Calculated properties

compound, system, functional, Mayer bond order for the hydrogen–carbon bond established in the course of the reaction, separation of the hydrogen and oxygen atoms between which the reaction forms a bond [angstrom], Mayer bond order for the hydrogen–oxygen bond established in the course of the reaction
reactant complex of the gas-phase reaction Ru(C2H5)Cp(CO)2 + HOSiH2OSiH2OH → Ru(OSiH2OSiH2OH)Cp(CO)2 + C2H6, singlet; path: proton relay through the neighboring OH; second reactant: a molecular model of a pair of neighbouring silanols; surface modeled: silica, ωB97X-D3(BJ), 0.00, 2.41, 0.03